Simulation summary

When ordered Sr0.5Ca0.5I1.5Br0.5 [C2/m, No. 12] is calculated with HSE06+D3, the highest phonon frequency at q = 0 for the cell used in the calculation is 194.2 cm-1 and the mixing energy relative to SrCaI4 and SrCaBr4 in the P2/m structure is 1.503 meV per atom.
When NiO [R-3m, No. 166] (under uniaxial strain of -2% in the [1-100] direction) is calculated with PET-OMat-S (machine-learned potential), the highest phonon frequency at q = 0 for the cell used in the calculation is 530.4 cm-1, the E_strained − E_unstrained is 2.721 meV per atom and the uniaxial stress (tension positive) is -4.620 GPa.